[r2SCAN] LaIrSn3, (100) slab, ~10 Å thick, indexed on the ordered crystal's axes, outermost Sn replaced by Al: electronic density of states near the Fermi level (within about 0.2 eV) = 0.502 states/eV per atom